AMSET without the carriers' screening of phonons (r²SCAN's bands fitted to HSE06's, with spin-orbit coupling) gives cubic In7GaP8 [F-43m, #216] a μe (AMSET, 900 K) of 294 cm²/Vs, a maximum n-type power factor at 900 K (AMSET) of 9.5 μW/(cm K²), a S (AMSET, ne = 10¹⁹ cm⁻³, T = 900 K) of -173 μV K⁻¹, a maximum n-type thermoelectric figure of merit at 900 K for an assumed κL of 0.60, an AMSET-calculated n-type mobility at 900 K along the axis with the second-highest mobility of 294 cm²/Vs and an electron POP scattering rate at 900 K (undoped crystal) of 41.3 per ps. AMSET without the carriers' screening of phonons (r²SCAN's bands fitted to HSE06's, with spin-orbit coupling) predicts that Mg4ZnSe5 [P21] (temperature: 900, bands: hse06, carriers: electrons, doping: 19) has a μe (AMSET, 900 K) of 40 cm²/Vs, an AMSET-calculated n-type mobility at 900 K along the axis with the second-highest mobility of 39 cm²/Vs, a POP share of the total electron scattering rate at 900 K (pure crystal) of 95 %, an electron POP scattering rate at 900 K (undoped crystal) of 191.2 per ps, an AMSET carrier mobility at an n-type doping level of 10¹⁹ cm⁻³ and T = 900 K of 34 cm²/Vs and an electrical conductivity at an electron concentration of 10¹⁹ cm⁻³ and 900 K (AMSET) of 54 S/cm. AMSET without the carriers' screening of phonons (r²SCAN's bands fitted to HSE06's, with spin-orbit coupling) gives monoclinic cesium metaphosphate [P21/c, #14] a μe (AMSET, 900 K) of 4 cm²/Vs, a maximum n-type power factor at 900 K (AMSET) of 1.4 μW/(cm K²), a S (AMSET, ne = 10¹⁹ cm⁻³, T = 900 K) of -337 μV K⁻¹, a maximum n-type thermoelectric figure of merit at 900 K for an assumed κL of 0.12, an AMSET-calculated n-type mobility at 900 K along the axis with the second-highest mobility of 4 cm²/Vs and an electron POP scattering rate at 900 K (undoped crystal) of 887.8 per ps. AMSET without the carriers' screening of phonons (r²SCAN's bands fitted to HSE06's, with spin-orbit coupling) gives rhombohedral Mg2GaSbO6 [R3, #146] a μe (AMSET, 900 K) of 12 cm²/Vs, a maximum n-type power factor at 900 K (AMSET) of 2.3 μW/(cm K²), a S (AMSET, ne = 10¹⁹ cm⁻³, T = 900 K) of -283 μV K⁻¹, a maximum n-type thermoelectric figure of merit at 900 K for an assumed κL of 0.17, an AMSET-calculated n-type mobility at 900 K along the axis with the second-highest mobility of 12 cm²/Vs and an electron POP scattering rate at 900 K (undoped crystal) of 364.8 per ps.